Compound; Space group; Method; Shear modulus [GPa]; Young's modulus [GPa]; Poisson ratio; Density [g/cm³]; Hydrostatic bulk modulus [GPa]; Universal anisotropy index
LaHfSbO6; P-31c, No. 163; r2SCAN; 57.4; 151; 0.32; 6.85; 132; 0.73
Sc4AsS2; Cmcm, No. 63; r2SCAN; 50.3; 129; 0.28; 3.94; 97.7; 0.40
LiIrB; Fddd; r2SCAN; 74.8; 196; 0.31; 9.49; 173; 0.55
Ba2RhAuN; P4/mmm, No. 123; r2SCAN+rVV10; 31.1; 81.1; 0.30; 7.99; 64.1; 2.4
NASICON-type Na4Zr2Si3O12; -; r2SCAN; 62.0; 155; 0.25; 3.39; 96.3; 0.40
Hf2AuSb3; P-4m2, No. 115; r2SCAN; 44.3; 117; 0.32; 11.2; 107; 1.0
NiPd3; Pnnm, No. 58; r2SCAN; 63.4; 170; 0.34; 11.1; 179; 0.24
ZrRhIrPt; Pmmm, No. 47; r2SCAN; 146; 368; 0.26; 15.5; 256; 0.26
C2H6Br2SSe; P21/c, No. 14; r2SCAN+rVV10; 5.0; 13.2; 0.31; 2.81; 11.2; 3.0
Pd3Pt3Ga2; Pmmm, No. 47; r2SCAN; 58.0; 159; 0.37; 14.7; 207; 0.54
MgRh2Ga; P4/mmm, No. 123; r2SCAN; 91.4; 233; 0.28; 8.97; 173; 0.04
BaAu2GeS4; I222, No. 23; r2SCAN+rVV10; 11.9; 32.4; 0.36; 6.17; 35.8; 1.9
Ba2Pd6SbAs; R-3m, No. 166; r2SCAN; 22.5; 62.0; 0.38; 8.02; 85.2; 1.2
PdSO4; C2/c; r2SCAN; 12.5; 32.4; 0.29; 3.94; 18.2; 25
CaCu2GaF8; C2/m, No. 12; r2SCAN; 21.6; 58.9; 0.37; 4.22; 69.1; 3.0
Ba2ZnAsN; P21/m, No. 11; r2SCAN+rVV10; 25.9; 66.0; 0.27; 5.54; 48.2; 0.37